First-principles data

Calculations on tetragonal FeSnSi [I4/mmm, no. 139] with HSE06 hybrid DFT (remark: doubtful) yield a mean atomic volume of 17.0 Å³/atom.
Calculations on rhombohedral PdPtBr6 [R-3, no. 148] with HSE06 hybrid DFT yield a mean atomic volume of 25.9 Å³/atom.
With HSE06+D3(BJ), we obtain for monoclinic FeTaTeSe2 [Pm, no. 6] (remark: not the ground state) a mean atomic volume of 22.1 Å³/atom.
Calculations on tetragonal ordered Pd2Ge0.5Si0.5 [P4mm, no. 99] with r2SCAN+rVV10 yield a mean atomic volume of 14.9 Å³/atom.